## iridium in Fm-3m, Cl randomly substituted for Ir, N_defects/N_sites = 2.9/100, static ions, directional average
PBEsol + Kubo-Greenwood results
residual (zero-temperature) resistivity: 14.7 μΩ-cm
specific residual resistivity of the defects ρ_0/c: 5.1 μΩ cm per % of sites